α-Al2O3(0001) bearing 15.3 bridging OH per nm² (hydroxylated), reaction O-H* + ZnMe2 → O-ZnMe* + CH4 (first ligand exchange), 1.37 nm² cell; r2SCAN+rVV10 (remark: charges from the smooth valence density); Bader charge on the reacting H atom in the transition state: 0.38 e; Bader charge on the reacting Zn atom in the transition state: 1.07 e; Bader charge on the reacting C atom in the transition state: -0.31 e